Computed values

a-HfO2 with an OH site density of 6.7 sites/nm², reaction O-H* + Hf(NO3)4 → O-Hf(NO3)3* + HNO3 at a full inhibitor layer of acetylacetone (enol) (bound by Hacac + OH* → C5H7O2* + H2O; 3.3 per nm²), slab cell with a surface area of 1.19 nm²
functional: rev-vdW-DF2//r²SCAN+rVV10
remark: not checked against measurements; one patch of a glass that a learned potential made; the inhibitors move aside, over an unknown barrier
energy change of reaction from isolated reactants to adsorbed products: 0.06 eV
ΔE_rxn (separated reactants → separated products): 0.77 eV

clean (111) facet of Cu, reaction SiH3(NSi2H6) → SiH3* + NSi2H6* at a full inhibitor layer of aniline (bound by aniline → C6H6N* + ½ H2; 5.4 per nm²), less one molecule per cell,, 1.48 nm² supercell, gas pressure 10 Pa
functional: transition-state theory on rev-vdW-DF2//r²SCAN+rVV10
remark: not checked against measurements; includes a rearrangement of the surface; other bonds change too; the inhibitors move aside, over an unknown barrier; the product can fall back, so it assumes a further step that takes 1 s; with estimated vibrations
log₁₀ of the net reaction rate per surface site (s⁻¹) at 150 °C, side reactions ignored: -19.7
log₁₀ of the net reaction rate per surface site (s⁻¹) at 250 °C, side reactions ignored: -18.8
log₁₀ of the net reaction rate per surface site (s⁻¹) at 350 °C, side reactions ignored: -18.2

a-SiO2 with an OH site density of 4.1 sites/nm², H2O adsorbed on a full inhibitor layer of (dimethylamino)dimethyl(octyl)silane (bound by SiMe2(nOct)(NMe2) + H* → SiC10H23* + C2H7N; 2.8 per nm²), slab cell with a surface area of 1.45 nm²
functional: r²SCAN+rVV10
remark: one patch of a glass that a learned potential made; the reference surface relaxed to a lower form; the slab has a lower form
shortest H–O distance between the molecule and the surface (H in the molecule, O in the surface): 2.04 Å
Q_Bader(adsorbate): -0.01 e

bare NiSi(010), in the setting Pnma, whose b is the shortest axis, reaction Ru(dmbd)(CO)3 → C9H9O3Ru* + H* (by C-H scission; Ru(dmbd)(CO)3 = tricarbonyl(2,3-dimethylbutadiene)ruthenium), 1.13 nm² cell
functional: RPBE//r²SCAN+rVV10
remark: r2SCAN+rVV10 missed its lab check on barriers; a lower path may exist; the slab has a lower form
apparent activation energy relative to the separated reactants: 1.67 eV

bare Mo(110), MoCl5 adsorbed on a full inhibitor layer of phenylphosphonic acid (bound by PhPO3H2 → PC6H6O3* + ½ H2; 2.0 per nm²), less one molecule per cell,, 1.54 nm² cell
functional: r²SCAN+rVV10
shortest Cl–Mo distance between the molecule and the surface (Cl in the molecule, Mo in the surface): 2.49 Å
smallest adsorbate–substrate Mo–Mo separation: 2.57 Å
height of the precursor Mo atom above the topmost heavy atom of the undisturbed layer: -2.1 Å
Q_Bader(adsorbate): -1.96 e

bare TiN(100), Mo(CO)6 adsorbed on a full inhibitor layer of HCOOH (bound by HCOOH → CHO2* + ½ H2; 5.6 per nm²), 1.78 nm² cell
functional: r²SCAN+rVV10
remark: not checked against measurements; its electronic state is in doubt
molecular ΔE_ads (negative for binding): -0.36 eV

a-Si3N4 slab terminated by NH2 (4.3 nm⁻²) and NH (4.3 nm⁻²), MoO2Cl2 adsorbed on a full inhibitor layer of octylphosphonic acid (bound by OctPO3H2 + NH2* → PC8H18O3* + NH3; 4.3 per nm²), less one molecule per cell,, slab cell with a surface area of 1.16 nm²
functional: r²SCAN+rVV10
remark: one patch of a glass that a learned potential made; the reference layer relaxed to a lower form; the slab has a lower form
closest approach of the molecule's Mo to any inhibitor H atom: 3.04 Å
height of the precursor Mo atom above the topmost heavy atom of the undisturbed layer: -0.7 Å
Q_Bader(adsorbate): -0.01 e

clean (110) facet of W, reaction HfCpCl3 → Hf(C5H5)Cl2* + Cl* (HfCpCl3 = trichloro(cyclopentadienyl)hafnium) at a full inhibitor layer of aniline (bound by aniline → C6H6N* + ½ H2; 2.7 per nm²), 1.48 nm² supercell, gas pressure 10 Pa
functional: transition-state theory on optB88-vdW//r²SCAN+rVV10
remark: not checked against measurements; from a constrained structure, not a true saddle; the top may be a constrained point on the way into the layer; with estimated vibrations
activation energy for reaction out of the adsorbed state from the Arrhenius equation at 250 °C: 0.18 eV
base-10 logarithm of the unimolecular rate constant from the adsorbed state in s⁻¹ at 250 °C: 10.5
log10(k_rev/s⁻¹) at 250 °C: 12.5
log10 of the forward rate per site in s⁻¹ at 250 °C, ignoring the reverse reaction: 3.7

clean (0001) facet of Ru, reaction [C6H5N]H* + Ru(acac)3 → [C6H5N]Ru(acac)2* + Hacac (Ru(acac)3 = tris(acetylacetonato)ruthenium) at a full inhibitor layer of aniline (bound by aniline → C6H6N* + ½ H2; 1.9 per nm²), slab cell with a surface area of 1.57 nm²
functional: rev-vdW-DF2//r²SCAN+rVV10
remark: not checked against measurements
energy change of reaction from isolated reactants to adsorbed products: -0.56 eV
ΔE_rxn (separated reactants → separated products): -0.68 eV

clean (111) facet of Pt, reaction MoO2(acac)2 → MoO2(acac)* + acac* (MoO2(acac)2 = bis(acetylacetonato)dioxomolybdenum), slab cell with a surface area of 1.67 nm²
functional: r²SCAN+rVV10
remark: a structure isn't fully relaxed; the saddle covers only part of the step
Mo-O interatomic distance at the TS geometry (shorter of two bonds broken in the reaction): 2.40 Å
molybdenum–oxygen distance in the transition state for the longer of the two such bonds broken in the reaction: 4.58 Å
lower bound on ν_imag of the transition state: 99 cm⁻¹